{"formula": "tetragonal AuInPd2", "sg": "P4/mmm", "xc": "vdW-DF2", "density of states within about 0.2 eV of the Fermi level [states/eV per atom]": 0.322}
{"formula": "tetragonal SnV2", "sg": "I4/mmm", "xc": "GGA-PBEsol", "density of states within about 0.2 eV of the Fermi level [states/eV per atom]": 0.667, "mean Fermi velocity [10⁵ m/s]": 3.297, "Drude plasma energy (mean over directions) [eV]": 3.908, "Drude plasma energy (in the basal plane) [eV]": 3.858, "Drude plasma energy (along c) [eV]": 4.006, "resistivity times mean free path, ρλ (mean over directions) [10⁻¹⁶ Ω m²]": 12.70}
{"formula": "rhombohedral MgRh5", "sg": "R32", "case": "+2.4% (0001) biaxial strain", "xc": "vdW-DF-cx", "density of states within about 0.2 eV of the Fermi level [states/eV per atom]": 1.482, "energy relative to the unstrained cell [meV/atom]": 18.80, "mean in-plane stress, positive in tension [GPa]": 8.424}
{"formula": "triclinic C2CuN2Te2", "sg": "P-1", "xc": "TASK", "density of states within about 0.2 eV of the Fermi level [states/eV per atom]": 0.112}
{"formula": "tetragonal Cu3In4Ti", "sg": "P4/mmm", "xc": "MS-PBEl", "density of states within about 0.2 eV of the Fermi level [states/eV per atom]": 0.510}
{"formula": "Mg2CoSn", "sg": "P63/mmc", "case": "+2% uniaxial strain along [11-20]", "xc": "r²SCAN", "density of states within about 0.2 eV of the Fermi level [states/eV per atom]": 0.576, "energy relative to the unstrained cell [meV/atom]": 3.075, "uniaxial stress, positive in tension [GPa]": 2.511}
{"formula": "orthorhombic NSc2Ti", "sg": "Immm", "case": "constrained to the Sc2ZrN lattice", "xc": "GGA-PBEsol", "density of states within about 0.2 eV of the Fermi level [states/eV per atom]": 0.933, "mean Fermi velocity [10⁵ m/s]": 2.112, "Drude plasma energy (mean over directions) [eV]": 2.834, "resistivity times mean free path, ρλ (mean over directions) [10⁻¹⁶ Ω m²]": 14.95}
{"formula": "trigonal C4NbSi2Ta", "sg": "P3m1", "case": "-3% (10-10) biaxial strain", "xc": "TM", "remark": "doubtful", "density of states within about 0.2 eV of the Fermi level [states/eV per atom]": 0.336}
{"formula": "tetragonal NbRh2Ta5", "sg": "P-4m2", "xc": "LDA", "density of states within about 0.2 eV of the Fermi level [states/eV per atom]": 0.558}
{"formula": "tetragonal Ag2EuSi2", "sg": "I4/mmm", "xc": "GGA-PBEsol", "density of states within about 0.2 eV of the Fermi level [states/eV per atom]": 1.325, "spin polarisation near the Fermi level [%]": 79.28, "largest spin moment on one atom [μB]": 6.688}
{"formula": "tetragonal CaFePtSi2", "sg": "I-4m2", "xc": "r²SCAN", "density of states within about 0.2 eV of the Fermi level [states/eV per atom]": 0.365}
{"formula": "Ta2Ti2MoP5", "sg": "P-6m2", "xc": "GGA-PBEsol", "density of states within about 0.2 eV of the Fermi level [states/eV per atom]": 0.672, "spin polarisation near the Fermi level [%]": -20.60, "shear modulus (Hill average) [GPa]": 109.7, "Young's modulus (Hill average) [GPa]": 274.5, "elastic constant C11 [GPa]": 260.1, "elastic constant C12 [GPa]": 105.4}